At the ωB97M-V//ωB97X-D3(BJ) level, the gas-phase ion-pair formation e⁻ + GaMe3(NCMe) → GaMe3⁻ + MeCN⁺ + e⁻ (NCMe: acetonitrile) (remark: not checked against measurements) shows a thermodynamic energy threshold E_thr at 0 K of 12.49 eV.
According to r2SCAN-D4//ωB97X-D3(BJ), the gas-phase dissociative electron attachment e⁻ + Hf(NMe2)3(OEt) → Hf(NMe2)2(OEt)⁻ + NMe2 (remark: not checked against measurements) has a thermodynamic energy threshold E_thr at 0 K of 3.73 eV.
According to CCSD(T)//ωB97X-D3(BJ), the Cl-loss channel forming CCl2I⁻ in DEA to gaseous CCl3I (remark: not checked against measurements) has a thermodynamic energy threshold E_thr at 0 K of 0.63 eV.
According to ωB97M-V//ωB97X-D3(BJ), the gas-phase dissociative ionization e⁻ + AlMe3(OH2) → AlMe3 + H2O⁺ + 2 e⁻ (remark: not checked against measurements) has a thermodynamic energy threshold E_thr at 0 K of 13.13 eV.
At the CCSD(T)//ωB97X-D3(BJ) level, dissociative electron ionisation of an isolated InCl2(AsH3) molecule into InCl2⁺, neutral AsH3 and 2 outgoing electrons (remark: not checked against measurements) shows a thermodynamic energy threshold E_thr at 0 K of 8.45 eV.
According to B2GP-PLYP-D3(BJ)//ωB97X-D3(BJ), H atom elimination upon electron attachment to isolated AlH2(OH2) yielding AlH(OH2)⁻ as fragments held weakly together (remark: not checked against measurements) has a thermodynamic energy threshold E_thr at 0 K of 2.11 eV.
According to ωB97M-V//ωB97X-D3(BJ), the gas-phase dissociative electron attachment e⁻ + PMe2Ph → PMe2⁻ + Ph (remark: not checked against measurements) has a thermodynamic energy threshold E_thr at 0 K of 3.01 eV.
According to PBE0-D3(BJ)//ωB97X-D3(BJ), Cl⁺ fragment ion production via e⁻ + ScCl2Br → ScClBr + Cl⁺ + 2e⁻ in the gas phase (remark: not checked against measurements) has a thermodynamic energy threshold E_thr at 0 K of 18.13 eV.